{"compound": "the gas-phase dissociative electron attachment e⁻ + ReO2(NMe2) → ReO2⁻ + NMe2", "method": "CCSD(T)//ωB97X-D3(BJ)", "remark": "not checked against measurements; some of this molecule's thresholds have a large triples correction", "0 K thermochemical limit for the reaction [eV]": 2.07}
{"compound": "an O vacancy holding one H in amorphous InGaZnO4", "system": "mean over sites", "method": "HSE06 (relaxed in HSE06)", "remark": "a learned potential made the glass; not checked against measurements; in r2SCAN it would probably ionise first at some sites", "lowest saddle-point energy relative to the metal-bound H state for a single hop to a hydroxyl, q = +1 [eV]": 1.33, "lowest barrier for a single H hop between metal atoms, charge state +1 [eV]": 1.88}